Relaxed structures from a DFT study of these cases:
- an O vacancy with added H near the interface of orthorhombic HfO2(100) on amorphous SiO2
- an O vacancy near the interface of orthorhombic HfO2(100) on amorphous SiO2

They can include metastable forms and reference structures, such as a clean host or a free molecule. Learned potentials proposed many of the starting structures, and made any amorphous part.

A periodic cell (Hf50O173Si37, charge +1, net moment 1 μB), relaxed in r2SCAN:
260
Lattice="11.2608 0 0 0.0512 11.2991 0 0 0 25.829" pbc="T T T"
O 11.142 10.246 0.011
O 6.689 1.101 0.114
O 2.86 6.031 0.139
O 4.925 7.663 0.206
O 9.256 1.917 0.269
O 0.323 6.776 0.304
O 7.226 8.861 0.258
O 4.846 4.154 0.397
O 2.429 10.928 0.366
Hf 2.397 1.852 0.919
Hf 9.064 4.127 0.915
Hf 1.079 4.965 0.902
Hf 3.536 9.308 1.052
Hf 11.241 8.595 1.157
Hf 6.792 10.71 1.22
Hf 5.871 2.804 1.321
Hf 4.607 5.888 1.255
Hf 10.415 0.629 1.402
Hf 8.187 7.397 1.381
O 8.744 10.716 1.728
O 4.217 1.609 1.763
O 10.857 3.701 1.808
O 6.542 6.2 1.853
O 1.843 8.433 1.864
O 0.939 1.107 2.424
O 7.665 3.336 2.388
O 2.014 3.412 2.405
O 5.316 10.068 2.374
O 9.887 7.918 2.53
O 3.217 5.585 2.637
O 8.85 5.602 2.554
O 4.141 7.902 2.638
O 10.993 10.206 2.646
O 6.46 1.03 2.696
O 0.717 6.122 2.928
O 5.288 4 3.016
O 7.477 8.628 2.991
O 3.013 10.69 3.002
O 9.759 1.633 3.09
Hf 4.59 0.527 3.57
Hf 0.26 2.858 3.57
Hf 7.024 5.114 3.609
Hf 2.401 7.309 3.578
Hf 9.23 9.68 3.673
Hf 5.626 8.572 3.935
Hf 1.257 10.854 3.944
Hf 7.913 1.827 3.976
Hf 3.416 4.075 3.98
Hf 10.259 6.297 3.978
O 3.474 1.976 4.436
O 10.288 4.234 4.485
O 5.798 6.507 4.467
O 1.245 8.764 4.482
O 8.057 11.07 4.503
O 0.503 1.303 4.989
O 7.263 3.576 5.027
O 9.521 8.096 5.025
O 5.038 10.331 4.993
O 2.732 5.822 5.087
O 1.658 3.558 5.183
O 8.424 5.83 5.192
O 10.662 10.356 5.216
O 6.142 1.313 5.282
O 3.932 8.062 5.253
O 9.114 2.041 5.726
O 4.646 4.264 5.706
O 0.155 6.526 5.703
O 6.909 8.809 5.679
O 2.451 11.058 5.702
Hf 2.291 1.817 6.228
Hf 9.07 4.09 6.236
Hf 4.559 6.331 6.245
Hf 0.054 8.615 6.217
Hf 6.818 10.871 6.238
Hf 10.309 0.647 6.551
Hf 5.845 2.888 6.615
Hf 1.35 5.132 6.608
Hf 8.078 7.425 6.561
Hf 3.635 9.657 6.579
O 10.885 3.968 7.127
O 6.394 6.236 7.115
O 1.902 8.531 7.104
O 8.628 10.811 7.136
O 4.105 1.771 7.16
O 0.819 1.148 7.549
O 3.129 5.671 7.649
O 9.843 7.957 7.614
O 5.384 10.23 7.623
O 7.63 3.441 7.683
O 8.763 5.686 7.823
O 10.981 10.185 7.761
O 6.493 1.182 7.926
O 1.97 3.402 7.876
O 4.261 7.965 7.891
O 0.738 6.273 8.313
O 7.48 8.578 8.336
O 3.051 10.785 8.348
O 9.731 1.745 8.387
O 5.281 3.979 8.389
Hf 2.449 7.431 8.809
Hf 9.171 9.724 8.833
Hf 4.711 0.65 8.89
Hf 0.168 2.893 8.872
Hf 6.974 5.202 8.858
Hf 1.182 10.821 9.065
Hf 10.162 6.442 9.171
Hf 7.897 1.928 9.299
Hf 3.452 4.046 9.256
Hf 5.679 8.706 9.29
O 1.177 8.754 9.627
O 10.322 4.37 9.799
O 5.873 6.658 9.75
O 3.496 1.941 9.908
O 8.185 11.22 9.916
O 0.609 1.256 10.058
O 2.587 5.804 10.196
O 9.521 8.151 10.21
O 5.095 10.46 10.235
O 10.634 10.384 10.302
O 7.286 3.722 10.395
O 8.383 5.958 10.412
O 6.163 1.478 10.6
O 1.594 3.546 10.589
O 3.888 8.151 10.613
O 6.923 8.932 11.048
O 2.169 10.869 11.026
O 9.18 2.244 11.069
O 4.569 4.149 11.065
O 11.258 6.548 11.069
Hf 4.461 6.228 11.189
Hf 2.169 1.599 11.417
Hf 9.067 4.277 11.441
Hf 0.045 8.673 11.386
Hf 9.966 0.466 11.634
Hf 6.688 10.948 11.641
Hf 1.341 5.259 11.707
Hf 8.084 7.506 11.889
Hf 5.962 3.009 12.093
O 1.743 8.31 12.247
Hf 3.222 9.602 12.15
O 6.143 6.227 12.358
O 8.427 11.132 12.54
O 0.318 1.599 12.559
O 10.92 4.176 12.585
O 2.92 6.025 12.84
O 9.752 8.239 12.829
O 3.39 0.909 12.893
O 10.927 10.351 12.886
O 8.779 5.748 12.951
O 5.108 10.259 13.024
O 6 1.198 13.09
O 7.682 3.61 13.193
O 1.955 3.461 13.256
Si 0.358 2.963 13.396
O 4.604 3.396 13.557
Si 4.704 0.42 13.738
O 7.206 8.01 13.69
Si 6.17 6.83 13.904
Si 10.224 9.336 13.961
O 2.727 9.756 14.121
Si 8.081 4.903 14.169
Si 3.247 3.558 14.366
Si 3.245 6.406 14.424
O 4.678 7.161 14.399
O 6.753 5.598 14.792
O 0.227 8.753 14.755
O 11.092 2.761 14.852
O 3.174 4.969 15.144
Si 1.798 8.914 15.125
O 9.095 9.639 15.072
O 2.251 7.358 15.204
O 4.649 0.624 15.356
O 2.836 2.41 15.427
O 9.111 4.847 15.406
O 0.389 0.34 15.911
Si 11.073 1.82 16.165
Si 4.05 1.808 16.327
O 9.504 7.354 16.362
O 9.514 1.641 16.532
O 5.05 3.094 16.475
Si 9.152 8.942 16.556
O 1.749 9.538 16.636
Si 9.511 5.772 16.704
Si 0.53 10.498 17.091
O 10.913 5.134 17.208
O 0.599 2.671 17.289
O 7.485 3.086 17.257
O 7.726 9.116 17.346
O 10.376 9.704 17.32
Si 6.013 3.552 17.696
O 3.609 1.4 17.836
Si 8.698 2.199 17.806
O 8.554 5.544 17.959
O 6.034 5.126 18.106
Si 11.117 3.821 18.155
O 0.781 0.044 18.439
O 8.101 0.946 18.614
O 9.726 3.126 18.663
Si 7.043 8.886 18.827
Si 7.304 5.784 18.92
O 5.548 2.699 18.985
O 5.435 9.03 19.127
O 7.294 7.353 19.221
Si 4.217 1.839 19.301
O 0.752 4.224 19.409
O 1.292 6.851 19.657
O 7.773 9.923 19.828
Si 8.429 0.066 19.925
O 0.587 9.339 19.949
Si 0.336 10.917 19.92
O 4.657 0.516 20.089
O 10.046 11.195 20.101
O 7.486 5.047 20.342
O 3.291 2.675 20.355
Si 1.2 5.404 20.383
O 3.086 8.702 20.395
Si 1.55 8.206 20.515
Si 4.693 8.77 20.568
O 2.672 5.125 20.954
O 1.037 0.436 21.073
O 5.115 4.341 21.144
O 7.935 0.887 21.198
O 5.207 7.418 21.302
Si 3.604 3.906 21.402
Si 6.613 4.62 21.634
O 0.188 5.506 21.647
Si 4.687 0.17 21.677
O 5.1 9.906 21.659
O 1.032 7.953 22.037
O 7.261 3.272 22.219
O 3.273 0.4 22.364
Si 7.229 1.677 22.374
Si 1.704 0.66 22.511
O 5.725 1.103 22.492
O 6.517 5.765 22.782
Si 0.436 6.634 22.788
Si 5.475 7.008 22.849
O 3.434 3.662 23.002
O 1.424 2.147 23.095
O 4.092 6.683 23.614
O 10.337 6.782 23.639
O 1.211 10.898 23.622
O 8.076 1.396 23.734
O 6.179 8.208 23.711
O 1.603 6.234 23.818
Si 2.54 2.85 24.083
Si 2.82 6.965 24.611
O 3.323 1.738 24.936
O 2.648 8.494 25.115
Si 7.892 1.934 25.218
Si 10.129 6.447 25.223
Si 5.86 8.688 25.201
Si 1.13 11.083 25.206
O 1.88 3.586 25.438
O 10.624 4.793 25.466
O 7.404 3.436 25.577
O 5.188 10.116 25.58
O 0.578 1.254 25.729
O 8.585 5.901 25.78
O 9.629 7.995 25.815

A periodic cell (Hf50O173Si37, charge -1, net moment 1 μB), relaxed in r2SCAN:
260
Lattice="11.2608 0 0 0.0512 11.2991 0 0 0 25.829" pbc="T T T"
O 9.647 7.989 0.001
O 11.162 10.233 0.024
O 6.709 1.087 0.13
O 2.875 6.022 0.164
O 4.936 7.646 0.211
O 9.275 1.918 0.289
O 0.344 6.778 0.319
O 7.239 8.855 0.256
O 4.861 4.155 0.407
O 2.448 10.928 0.378
Hf 2.402 1.853 0.945
Hf 9.075 4.129 0.951
Hf 1.093 4.971 0.964
Hf 3.549 9.311 1.093
Hf 11.256 8.591 1.186
Hf 6.812 10.699 1.25
Hf 5.877 2.804 1.348
Hf 4.622 5.881 1.293
Hf 10.427 0.627 1.433
Hf 8.2 7.394 1.401
O 8.762 10.717 1.732
O 4.227 1.603 1.765
O 10.868 3.692 1.832
O 6.562 6.194 1.862
O 1.857 8.427 1.881
O 0.956 1.1 2.44
O 7.676 3.327 2.407
O 2.021 3.405 2.42
O 5.317 10.056 2.379
O 9.898 7.911 2.547
O 8.866 5.598 2.562
O 4.157 7.883 2.635
O 6.465 1.022 2.711
O 3.213 5.573 2.655
O 11.001 10.203 2.665
O 0.724 6.111 2.934
O 5.295 4.008 3.016
O 7.486 8.646 2.977
O 3.022 10.677 3.003
O 9.771 1.627 3.107
Hf 4.599 0.519 3.597
Hf 0.269 2.852 3.611
Hf 7.042 5.107 3.64
Hf 2.426 7.308 3.615
Hf 9.251 9.669 3.712
Hf 7.923 1.818 4.014
Hf 3.426 4.069 4.016
Hf 10.274 6.287 4.015
Hf 5.641 8.566 3.955
Hf 1.267 10.848 3.976
O 3.485 1.971 4.436
O 10.3 4.226 4.503
O 5.804 6.503 4.46
O 1.25 8.757 4.488
O 8.07 11.061 4.507
O 0.51 1.298 5.008
O 7.271 3.567 5.04
O 9.533 8.086 5.036
O 5.048 10.323 4.992
O 2.739 5.814 5.105
O 1.672 3.549 5.199
O 8.439 5.815 5.188
O 3.923 8.058 5.223
O 10.681 10.351 5.246
O 6.16 1.3 5.296
O 9.126 2.027 5.746
O 4.658 4.253 5.71
O 0.177 6.519 5.717
O 6.924 8.795 5.663
O 2.461 11.054 5.698
Hf 2.295 1.808 6.267
Hf 9.068 4.082 6.288
Hf 4.557 6.336 6.268
Hf 0.077 8.614 6.262
Hf 6.835 10.86 6.27
Hf 10.322 0.643 6.614
Hf 8.092 7.41 6.586
Hf 3.637 9.649 6.597
Hf 5.841 2.874 6.653
Hf 1.362 5.125 6.655
O 10.9 3.965 7.145
O 6.4 6.21 7.093
O 1.912 8.518 7.127
O 8.65 10.786 7.146
O 4.119 1.733 7.151
O 0.841 1.139 7.577
O 9.879 7.931 7.611
O 5.395 10.203 7.6
O 7.616 3.427 7.695
O 3.152 5.646 7.669
O 8.743 5.672 7.806
O 4.272 7.941 7.814
O 11.01 10.179 7.812
O 6.506 1.155 7.943
O 1.993 3.383 7.889
O 7.509 8.538 8.302
O 3.07 10.778 8.339
O 9.739 1.745 8.406
O 5.244 3.934 8.408
O 0.771 6.235 8.35
Hf 4.724 0.647 8.931
Hf 0.193 2.894 8.935
Hf 6.92 5.196 8.9
Hf 2.511 7.401 8.868
Hf 9.218 9.709 8.88
Hf 10.162 6.405 9.172
Hf 1.231 10.802 9.161
Hf 7.908 1.915 9.349
Hf 3.421 4.021 9.335
Hf 5.7 8.663 9.252
O 5.663 6.563 9.664
O 1.238 8.732 9.678
O 10.237 4.318 9.783
O 3.516 1.972 9.932
O 8.262 11.217 9.932
O 0.602 1.239 10.085
O 2.744 5.801 10.227
O 9.532 8.14 10.182
O 5.187 10.43 10.163
O 7.268 3.697 10.389
O 8.359 5.952 10.369
O 10.702 10.319 10.371
O 3.872 8.178 10.462
O 6.148 1.444 10.603
O 1.587 3.563 10.573
O 6.962 8.905 10.931
O 11.187 6.526 11.015
O 2.344 10.903 11.024
O 4.625 4.271 11.052
O 9.109 2.195 11.152
Hf 4.412 6.391 11.436
Hf 2.168 1.591 11.475
Hf 9.018 4.266 11.469
Hf 0.223 8.576 11.478
Hf 9.955 0.388 11.669
Hf 6.667 10.903 11.654
Hf 8.214 7.545 11.802
Hf 1.283 5.359 11.858
Hf 5.882 3.036 12.109
O 6.348 6.351 12.127
Hf 3.18 9.347 12.172
O 10.815 4.028 12.494
O 8.422 11.014 12.547
O 0.284 1.503 12.583
O 3.448 1.111 12.945
O 3.105 5.68 12.907
O 9.865 8.175 12.854
O 8.754 5.804 12.957
O 10.975 10.314 12.968
O 5.081 10.365 12.98
O 6.072 1.247 13.115
O 4.581 7.73 13.133
O 1.898 3.303 13.24
O 7.453 3.795 13.207
Si 0.286 2.902 13.37
Si 6.072 7.227 13.529
O 7.262 8.272 13.508
O 4.572 3.425 13.623
Si 4.738 0.499 13.714
O 0.842 5.885 13.787
Si 10.296 9.26 13.997
Si 7.789 5.154 14.108
O 2.609 9.749 14.05
Si 2.329 6.075 14.349
Si 3.162 3.492 14.366
O 6.462 6.015 14.591
O 11.002 2.707 14.838
O 0.281 8.626 14.813
Si 1.858 8.853 15.136
O 9.172 9.607 15.113
O 2.866 4.828 15.236
O 2.576 7.398 15.223
O 4.716 0.626 15.359
O 2.825 2.314 15.445
O 8.677 4.982 15.451
O 0.387 0.302 15.938
Si 11.036 1.774 16.149
Si 4.072 1.787 16.319
O 9.479 7.352 16.436
O 5.025 3.114 16.496
O 9.484 1.561 16.565
Si 9.191 8.944 16.601
O 1.81 9.511 16.641
Si 9.381 5.763 16.688
O 10.779 5.012 17.028
Si 0.589 10.462 17.104
O 0.554 2.623 17.287
O 7.469 3.084 17.256
O 7.767 9.159 17.403
O 10.437 9.67 17.372
Si 6.004 3.572 17.693
O 3.666 1.364 17.845
Si 8.657 2.167 17.806
Si 11.045 3.801 18.086
O 6.056 5.149 18.103
O 8.6 5.556 18.075
O 0.938 11.276 18.466
O 7.999 0.955 18.638
O 9.69 3.086 18.665
Si 7.057 8.908 18.864
O 5.545 2.748 19.007
Si 7.299 5.797 18.958
O 5.444 9.066 19.157
Si 4.242 1.842 19.301
O 0.662 4.31 19.317
O 7.273 7.369 19.253
O 1.258 6.892 19.663
Si 8.416 0.089 19.932
O 7.786 9.928 19.89
Si 0.336 10.936 19.926
O 10.049 11.278 19.987
O 4.72 0.545 20.116
O 0.522 9.355 20.072
O 3.28 2.658 20.346
Si 1.154 5.424 20.344
O 7.447 5.059 20.383
O 3.066 8.725 20.381
Si 1.534 8.223 20.55
Si 4.674 8.785 20.58
O 2.629 5.099 20.887
O 0.988 0.468 21.104
O 7.975 0.896 21.237
O 5.071 4.353 21.168
O 5.179 7.43 21.315
Si 3.56 3.9 21.39
O 0.182 5.505 21.642
Si 4.686 0.186 21.698
Si 6.57 4.619 21.661
O 5.053 9.912 21.687
O 1.077 7.921 22.079
O 7.219 3.267 22.237
O 3.258 0.456 22.339
Si 7.238 1.673 22.407
Si 1.686 0.682 22.53
O 5.746 1.07 22.537
O 6.487 5.769 22.802
Si 0.455 6.603 22.812
Si 5.453 7.02 22.864
O 3.374 3.675 22.99
O 1.386 2.158 23.123
O 4.074 6.685 23.62
O 1.233 10.899 23.638
O 10.353 6.762 23.657
O 6.165 8.218 23.716
O 8.099 1.415 23.757
O 1.613 6.193 23.843
Si 2.512 2.861 24.107
Si 2.816 6.955 24.644
O 3.311 1.744 24.931
O 2.645 8.486 25.131
Si 10.147 6.44 25.25
Si 5.864 8.684 25.22
Si 1.147 11.078 25.228
Si 7.908 1.933 25.252
O 1.879 3.591 25.468
O 10.64 4.793 25.501
O 7.415 3.433 25.601
O 5.192 10.11 25.596
O 0.588 1.247 25.744
O 8.598 5.897 25.79

A periodic cell (Hf50O173Si37, charge -2), relaxed in r2SCAN:
260
Lattice="11.2608 0 0 0.0512 11.2991 0 0 0 25.829" pbc="T T T"
O 9.633 7.968 0.005
O 11.162 10.206 0.016
O 6.7 1.052 0.127
O 2.864 6.002 0.181
O 4.92 7.62 0.222
O 9.269 1.881 0.272
O 0.33 6.754 0.33
O 7.223 8.832 0.257
O 4.858 4.134 0.396
O 2.443 10.91 0.388
Hf 9.062 4.101 0.947
Hf 2.393 1.829 0.956
Hf 1.08 4.947 0.982
Hf 3.535 9.3 1.135
Hf 11.244 8.569 1.191
Hf 5.863 2.776 1.342
Hf 4.612 5.849 1.307
Hf 6.803 10.673 1.267
Hf 10.42 0.599 1.431
Hf 8.186 7.371 1.407
O 8.755 10.688 1.724
O 4.218 1.577 1.769
O 10.856 3.657 1.821
O 6.553 6.17 1.859
O 1.84 8.402 1.893
O 0.949 1.067 2.433
O 7.662 3.298 2.394
O 2.006 3.375 2.415
O 5.308 10.026 2.399
O 9.886 7.883 2.548
O 8.855 5.573 2.554
O 6.454 0.994 2.702
O 3.194 5.539 2.656
O 4.138 7.855 2.65
O 10.988 10.175 2.664
O 0.707 6.077 2.938
O 5.281 3.988 3
O 7.468 8.62 2.977
O 3.013 10.64 3
O 9.758 1.597 3.094
Hf 4.598 0.484 3.618
Hf 0.26 2.819 3.611
Hf 7.025 5.088 3.643
Hf 2.412 7.273 3.632
Hf 9.238 9.638 3.719
Hf 7.914 1.785 4.005
Hf 3.417 4.039 4.026
Hf 10.256 6.26 4.023
Hf 5.62 8.539 3.98
Hf 1.258 10.807 3.985
O 3.467 1.934 4.43
O 10.279 4.194 4.481
O 5.786 6.477 4.456
O 1.233 8.715 4.5
O 8.052 11.032 4.499
O 0.498 1.259 4.987
O 7.256 3.532 5.026
O 9.511 8.055 5.031
O 5.019 10.291 5.013
O 2.718 5.778 5.098
O 1.654 3.517 5.179
O 8.422 5.785 5.173
O 3.897 8.022 5.247
O 10.671 10.313 5.243
O 6.138 1.264 5.269
O 9.108 1.988 5.731
O 4.647 4.216 5.703
O 0.152 6.481 5.736
O 6.903 8.773 5.661
O 2.437 10.998 5.706
Hf 2.275 1.763 6.264
Hf 9.055 4.046 6.271
Hf 4.523 6.311 6.307
Hf 0.056 8.584 6.284
Hf 6.813 10.832 6.281
Hf 10.286 0.592 6.615
Hf 5.846 2.83 6.64
Hf 1.349 5.08 6.65
Hf 8.065 7.394 6.588
Hf 3.582 9.586 6.665
O 4.108 1.7 7.147
O 10.887 3.907 7.099
O 6.383 6.184 7.081
O 8.633 10.719 7.121
O 1.857 8.466 7.186
O 0.806 1.098 7.548
O 3.116 5.59 7.635
O 9.857 7.891 7.598
O 5.374 10.166 7.625
O 7.624 3.385 7.687
O 1.986 3.321 7.822
O 8.718 5.632 7.765
O 10.979 10.144 7.831
O 6.496 1.132 7.912
O 4.233 7.897 7.861
O 7.488 8.491 8.301
O 9.718 1.649 8.398
O 5.272 3.902 8.373
O 0.736 6.122 8.436
O 3.026 10.742 8.368
Hf 4.732 0.591 8.922
Hf 0.173 2.821 8.885
Hf 6.937 5.156 8.893
Hf 9.197 9.706 8.936
Hf 2.403 7.321 9.017
Hf 10.084 6.362 9.136
Hf 3.457 3.918 9.241
Hf 1.167 10.739 9.213
Hf 5.681 8.621 9.258
Hf 7.916 1.901 9.381
O 5.679 6.532 9.639
O 10.139 4.197 9.669
O 1.169 8.73 9.758
O 3.517 1.911 9.884
O 8.116 11.185 9.853
O 0.639 1.208 10.062
O 2.907 5.652 10.131
O 9.58 8.115 10.152
O 5.098 10.379 10.21
O 8.295 5.967 10.326
O 1.569 3.513 10.437
O 7.293 3.695 10.416
O 10.62 10.364 10.42
O 3.869 8.114 10.532
O 6.123 1.44 10.593
O 6.972 8.883 10.907
O 4.665 4.191 11.019
O 10.759 6.178 11.102
O 2.319 10.87 11.097
O 9.126 2.195 11.169
Hf 2.202 1.602 11.445
Hf 4.517 6.322 11.391
Hf 9.111 4.338 11.458
Hf 1.298 5.339 11.547
Hf 0.427 8.113 11.561
Hf 6.661 10.9 11.627
Hf 9.987 0.406 11.756
Hf 8.311 7.589 11.8
Hf 5.947 3.075 12.121
O 6.408 6.331 12.133
Hf 3.315 9.459 12.164
O 0.384 1.581 12.502
O 8.371 10.993 12.481
O 10.84 4.063 12.556
O 3.048 5.788 12.715
O 9.93 8.442 12.8
O 3.544 1.203 12.89
O 8.81 5.902 12.993
O 6.123 1.317 13.14
O 1.967 3.362 13.132
O 4.631 7.73 13.111
O 5.145 10.413 13.071
O 7.53 3.86 13.215
Si 0.372 2.934 13.341
O 0.82 6.441 13.313
O 10.75 10.838 13.411
Si 6.125 7.251 13.508
O 7.304 8.308 13.464
O 4.615 3.621 13.641
Si 4.786 0.582 13.733
Si 10.263 9.466 14.036
O 2.699 9.981 14.041
Si 7.847 5.213 14.119
Si 2.25 6.34 14.071
Si 3.156 3.69 14.287
O 6.525 6.078 14.61
O 11.161 2.727 14.833
O 0.307 8.832 14.771
O 2.596 5.039 15.002
Si 1.895 9.04 15.047
O 2.569 7.559 15.062
O 9.112 9.562 15.186
O 4.714 0.789 15.367
O 2.857 2.554 15.427
O 8.717 5.022 15.482
O 0.44 0.338 16.001
Si 11.096 1.809 16.145
Si 4.075 1.971 16.297
O 9.519 1.661 16.509
O 5.046 3.273 16.537
O 9.585 7.35 16.512
O 1.877 9.565 16.616
Si 9.42 5.768 16.736
Si 9.243 8.93 16.659
O 10.806 4.994 17.069
Si 0.648 10.474 17.125
O 0.595 2.622 17.325
O 7.494 3.134 17.288
O 10.494 9.684 17.398
O 7.83 9.114 17.492
Si 6.041 3.639 17.746
O 3.642 1.511 17.811
Si 8.688 2.193 17.78
Si 11.076 3.786 18.122
O 8.641 5.581 18.132
O 6.104 5.202 18.205
O 1.003 11.246 18.515
O 8.041 0.943 18.57
O 9.715 3.073 18.69
Si 7.093 8.902 18.934
O 5.574 2.765 19.029
Si 7.366 5.824 19.051
O 5.464 9.007 19.159
Si 4.236 1.892 19.282
O 0.692 4.286 19.359
O 7.362 7.388 19.402
O 1.241 6.88 19.68
Si 8.426 0.134 19.909
O 7.742 9.997 19.94
Si 0.342 10.925 19.947
O 10.053 11.268 19.969
O 4.661 0.546 20.053
O 0.502 9.344 20.129
O 3.302 2.696 20.36
Si 1.165 5.417 20.373
O 3.057 8.709 20.364
O 7.506 5.05 20.459
Si 1.527 8.209 20.569
Si 4.665 8.763 20.569
O 2.645 5.125 20.925
O 0.965 0.472 21.13
O 8.016 1.02 21.175
O 5.094 4.38 21.195
O 5.154 7.421 21.333
Si 3.582 3.923 21.417
Si 4.671 0.19 21.637
O 5.042 9.918 21.644
Si 6.587 4.637 21.718
O 0.183 5.487 21.664
O 1.099 7.894 22.102
O 3.261 0.463 22.317
O 7.207 3.289 22.327
O 5.755 1.068 22.449
Si 7.243 1.688 22.392
Si 1.691 0.682 22.541
O 6.489 5.798 22.843
Si 0.456 6.584 22.835
Si 5.43 7.028 22.886
O 3.39 3.672 23.011
O 1.397 2.16 23.131
O 4.055 6.673 23.634
O 1.254 10.889 23.642
O 8.075 1.363 23.745
O 10.349 6.751 23.665
O 6.122 8.245 23.722
O 1.606 6.166 23.868
Si 2.522 2.853 24.123
Si 2.804 6.942 24.669
O 3.316 1.725 24.936
O 2.626 8.471 25.148
Si 7.897 1.895 25.243
Si 5.837 8.672 25.242
Si 1.148 11.055 25.233
Si 10.136 6.418 25.259
O 1.879 3.573 25.479
O 10.63 4.771 25.5
O 7.409 3.398 25.585
O 5.168 10.094 25.629
O 0.583 1.225 25.738
O 8.585 5.874 25.788
